Computed values

Within GGA-PBEsol, Sn7Ge [Cm] is found to have a calculated band gap Eg of 0.0 eV.
Within evGW0@r²SCAN, Ca2Ba2SiGeTe8 [Pm] is found to have a calculated band gap Eg of 1.7 eV.
Cd3SSeTe [Imm2] (on the lattice of Hg3SSeTe) was studied in r²SCAN0, where its calculated band gap Eg equals 2.2 eV.
Ga6PtNiCo4 [I4/mmm] was studied in AM05, where its calculated band gap Eg equals 0.0 eV.